Simulation summary

We ran DFT (r2SCAN) on Be2AuCu (P4/mmm, no. 123) and found that its E_form is -0.09 eV per atom.
We ran DFT (r2SCAN) on Sc2Se3 (R-3m, no. 166) and found that its E_form is -1.90 eV per atom.
We ran DFT (r2SCAN) on ZrSrK2F8 (I4/mmm, no. 139) and found that its E_form is -3.78 eV per atom.
When InLiSi2O6 clinopyroxene is calculated with r2SCAN+rVV10, the E_form is -2.70 eV per atom.
When Cs2Se (Fm-3m, no. 225) is calculated with r2SCAN+rVV10, the E_form is -1.30 eV per atom.
In the lab, ZrCl2 (phase not stated) shows a formation enthalpy of -502 kJ/mol, or -1.734 eV/atom (298.15 K). When ZrCl2 (P-6m2) is calculated with HSE06+D3, the E_form is -1.91 eV per atom.
When ScBr3 (R-3) is measured, the formation enthalpy is -743.1 kJ/mol (298 K). When ScBr3 (P63/mmc) is calculated with HSE06+D3, the E_form is -1.79 eV per atom.
We ran DFT (r2SCAN) on VLiK2O4 (P21/m, no. 11) and found that its E_form is -2.44 eV per atom.
When α-TiNI (Pmmn) is calculated with r2SCAN+rVV10, the E_form is -1.39 eV per atom.
We ran DFT (r2SCAN) on TiZr2Te (I-4, no. 82) and found that its E_form is -0.48 eV per atom.
When Co2YB2C (I4/mmm, no. 139) is calculated with DFT (r2SCAN), the E_form is -0.42 eV per atom.
We ran r2SCAN+rVV10 on Pt2OCl2 (I41/amd, no. 141) and found that its E_form is -0.45 eV per atom.